With r2SCAN+rVV10, we obtain for P42/nmc-phase HfO₂ whose cation sites are 6.25% Ag and whose O sites are 4.69% vacant, the vacancies compensating the dopant (zero stress, one Hf₃₀Ag₂O₆₁ special quasirandom structure (SQS)) (remark: the tetragonal cell is distorted, and is tetragonal only on average) an effective number of nearest neighbors of Ag of 6.4, a mean bond length at Ag sites of 2.478 Å, an effective number of nearest neighbors of Hf of 6.6, a mean bond length at Hf sites of 2.128 Å, an effective number of nearest neighbors of O of 3.4 and a mean bond length at O sites of 2.137 Å.